α-cristobalite SiO2(101) with 4.9 single silanols per nm², reaction O-SiMe3* + Ta(NMe2)5 → O-Ta(NMe2)4* + SiMe3(NMe2) (inhibitor's displacement; following O-H* + SiMe3(NMe2) → O-SiMe3* + HNMe2; the grafted Si is bonded to one O of the surface), 1.63 nm² cell by ωB97M-V//r²SCAN+rVV10 (remark: not checked against measurements; a lower path may exist; the saddle covers only part of the step) -> activation energy from the adsorbed state 2.83 eV, TS energy vs. separated reactants 1.77 eV, reverse reaction barrier relative to the adsorbed product state 2.60 eV, overall activation energy, largest rise from any state to a later one, with desorption included 2.83 eV
clean InAs(110), reaction AsH2C(CH3)3(g) → AsHC(CH3)3* + H* (dissociative adsorption; AsHC(CH3)3 goes to the In atom and H to the As atom) at two bonded surface atoms (bare In and bare As), 1.57 nm² cell by r²SCAN+rVV10 (remark: this method missed its lab check on barriers) -> activation energy from the adsorbed state 1.23 eV, TS energy vs. separated reactants 0.29 eV, activation energy of the reverse reaction 1.08 eV
uncovered Ir(111) surface, reaction O2 → O* + O* (dissociative adsorption), 1.02 nm² simulation cell by r²SCAN+rVV10 (remark: this method missed its lab check on barriers) -> activation energy from the adsorbed state 0.14 eV, TS energy vs. separated reactants -1.22 eV, activation energy of the reverse reaction 1.34 eV
GaAs(110) clean surface, reaction Bi(CH3)3(g) → Bi(CH3)2* + CH3* (dissociative adsorption; Bi(CH3)2 goes to the As atom and CH3 to the Ga atom) at two bonded surface atoms (bare Ga and bare As), 1.35 nm² simulation cell by RPBE//r²SCAN+rVV10 (remark: r2SCAN+rVV10 missed its lab check on barriers) -> activation energy from the adsorbed state 1.19 eV, TS energy vs. separated reactants 1.24 eV, activation energy of the reverse reaction 1.62 eV, ΔE‡_overall, largest rise from any state to a subsequent one 1.24 eV
fluorinated bixbyite In2O3(111), with 3.4 F per nm², ligand transfer F* + GaCl3 → Cl* + GaFCl2, which hands Cl to a top In atom (originally bonded to 3 O and 3 F), 1.78 nm² cell by ωB97M-V//r²SCAN+rVV10 (remark: r2SCAN+rVV10 missed its lab check on barriers; a higher saddle may lie on the way; the reagent may bind far more strongly at the surface's O) -> activation energy from the adsorbed state 1.28 eV
wurtzite-type ZnO(10-10), clean surface, ligand transfer O* + CH3COCl → O-CO(CH3)* + Cl*, which hands Cl to a top Zn atom (originally bonded to 3 O), in-plane supercell area: 1.34 nm2 by r²SCAN+rVV10 (remark: not checked against measurements; no saddle was found; the barrier from the intact adsorbed state is unknown) -> activation energy from the initial state 0.00 eV
H-covered Si0.5Ge0.5(100) surface (2×1, 1 H on each dimer atom), etch step H2O2(g) → H2O (near the surface, with no covalent bond to it) + O (on the site's neighbour Si and a further Ge), with the surface's Si-Ge parted (the first reaction of H2O2 near the Si-Si back bond of (*Ge)(*GeH)(*Si)SiH), near the site: one Si that starts bonded to Si at 2.36, Si at 2.36, Si at 2.39 and Ge at 2.41 Å, 1.22 nm² cell by HSE06-D3(BJ)//r²SCAN+rVV10 (remark: r2SCAN+rVV10 missed its lab check on barriers; another bond may react more easily; one random arrangement of the alloy) -> activation energy from the adsorbed state 1.12 eV, ETS (relative to separated reactants) 0.85 eV, reverse barrier height 4.91 eV, effective activation energy Ea,eff (greatest rise from any state to any later state) 1.12 eV
NH2/NH-terminated β-Si3N4(0001) (6.0 NH2/nm², 6.0 NH/nm²), etch step (*N)2(*NH)Si(OCH3) + H2O(g) → (*N)2(*NH)Si(OH) + CH3OH(g) (H2O replacing OCH3), lateral cell size: 1.50 nm² by HSE06-D3(BJ)//r²SCAN+rVV10 (remark: r2SCAN+rVV10 missed its lab check on barriers; a lower path may exist) -> activation energy from the adsorbed state 2.57 eV, ETS (relative to separated reactants) 2.09 eV, activation energy of the reverse reaction starting from the adsorbed products 2.89 eV
Ge(111), with one H on each top Ge atom, etch step (*Ge)SiCl3 → *GeCl + SiCl2(g) (SiCl2 leaving), 1.25 nm² cell by HSE06-D3(BJ)//r²SCAN+rVV10 (remark: r2SCAN+rVV10 missed its lab check on barriers; the products lie above the transition state; the saddle covers only part of the step) -> kinetic barrier 1.98 eV, overall activation energy (maximum energy rise from any state to any later state, desorption included) 2.45 eV
α-Al2O3(0001), hydroxylated, 15.3 bridging OH groups/nm², reaction O-AlEt2* + O3 → O-AlEt(CH2CH2-OOOH)* (oxidant's insertion; following O-H* + AlEt3 → O-AlEt2* + C2H6; the grafted Al is bonded to one O and one OH of the surface), 1.37 nm² simulation cell by r²SCAN+rVV10 (remark: not checked against measurements; a barrierless path may exist; a lower path may exist; its electronic state is in doubt; one determinant describes ozone poorly) -> activation energy from the adsorbed state 0.21 eV
amorphous AlOF, ligand transfer F* + Si(CH3)3(NMe2) → NMe2* + SiF(CH3)3, which hands NMe2 to a top Al atom (originally bonded to 4 F and 2 O), 1.39 nm² cell by r²SCAN+rVV10 (remark: this method missed its lab check on barriers; a lower path may exist; one site of one small amorphous model; the starting site has a lower form) -> activation energy from the adsorbed state 1.64 eV, ETS relative to the separated reactants 0.91 eV, activation energy of the reverse reaction, measured from the adsorbed products 2.45 eV, overall energy barrier, desorption included (largest energy rise from any state to any later state) 1.64 eV
amorphous Nb2O5, reaction Nb-O + HF → Nb-F + H-O of one molecule with one Nb-O bond, at one 2 Å bond picked as typical, with the attacked Nb bonded to 6 O, and the leaving O to 2 Nb at an angle of 163° to the bond by r²SCAN+rVV10 (remark: barely checked against measurements; a learned potential made the glass; other bonds change too; probably about 0.2 eV too low, to judge by coupled cluster on molecules; the search is unsure in glasses with a metal; includes the molecule's move from another atom, where it may react more easily; the attacked bond doesn't fully break) -> energy barrier relative to the most stable pre-reaction complex at the bond 1.06 eV